Simulation summary

| Formula | Space group | System | Theory | Result |
|---|---|---|---|---|
| SrAl2Ge2O8 | P-3, No. 147 | - | r2SCAN | enthalpy of formation -2.67 eV per atom |
| Zr2PdAs3 | P-4m2, No. 115 | - | PBEsol | N(E) within ~0.4 eV of EF 0.446 states/eV per atom |
| Cs2SeI4 | I4/mmm, No. 139 | - | WC | atomic volume 49.9 A^3/atom |
| LiThNS | R-3m, No. 166 | - | optB88-vdW | hole eff. mass (directional harmonic avg.) 1.093 mₑ |
| SnGe5N8 | F-43m, No. 216 | ε_biax = -1.6% in the (001) plane | PBEsol | minimum optical phonon frequency ω_min at the Γ point (imaginary modes negative) 144.8 cm-1; lattice thermal conductivity at 300 K, averaged over x, y and z 33.20 W/(m·K); κph(300 K) perpendicular to the c axis 33.15 W/(m·K); c-axis κ_lat at 300 K 33.31 W/(m·K); isotopically pure lattice thermal conductivity κ_pure at 300 K, averaged over x, y and z 34.99 W/(m·K) |
| Rb2Ag2TiSe4 | C222 | - | LDA | atomic volume 26.2 A^3/atom |
| Mg2STe | P3m1 | at 1 GPa | r2SCAN | theoretical bandgap 2.16 eV |
| Hg3S2Se | Cmc2_1, No. 36 | - | r2SCAN | atomic volume 27.2 A^3/atom |
| B5N2P2As | I-4m2, No. 119 | - | PBEsol | enthalpy of formation -0.20 eV per atom |
| CsRbLa2O4 | P-6m2, No. 187 | ε_biax = -1.5% in the (0001) plane | r2SCAN | minimum optical phonon frequency ω_min at the Γ point (imaginary modes negative) 36.29 cm-1; ε∞ (isotropic average) 3.711; directionally averaged long-wavelength refractive index 1.926; double refraction (ne − no) -0.107 |
| V4MoW3 | Fmmm, No. 69 | - | optB86b-vdW | N(E) within ~0.4 eV of EF 0.940 states/eV per atom |
| AlSnO3 | P-31m | - | PBEsol | minimum optical phonon frequency ω_min at the Γ point (imaginary modes negative) 135.6 cm-1; ε∞ (isotropic average) 4.127; lattice thermal conductivity at 300 K, averaged over x, y and z 19.51 W/(m·K); κph(300 K) perpendicular to the c axis 22.44 W/(m·K); c-axis κ_lat at 300 K 13.64 W/(m·K); isotopically pure lattice thermal conductivity κ_pure at 300 K, averaged over x, y and z 19.88 W/(m·K) |